compound, case, functional, remark, C_Q (e²qQ/h) of ⁶⁷Zn [MHz]
a-Ga-Zn-O (cation ratio Ga:Zn = 1:5), "Zn atom (bonded to 4 O at 1.91 to 2.12 Å), defect-free, melt-quenched sample 2", HSE06 on r2SCAN geometries, such values missed their lab check; a learned potential made the glass, -24.3
a-In-Zn-O (cation ratio In:Zn = 1:3), "Zn atom (bonded to 4 O; 3.00 Å from the defect) at interstitial H (charge -1; as H on metal; nearest metals Zn at 1.6 Å, Zn at 1.9 Å, In at 2.7 Å, Zn at 2.9 Å and Zn at 2.9 Å)", HSE06 on r2SCAN geometries, such values missed their lab check; a learned potential made the glass; usually not the lowest form at this charge; includes a lasting rearrangement of the glass, -14.3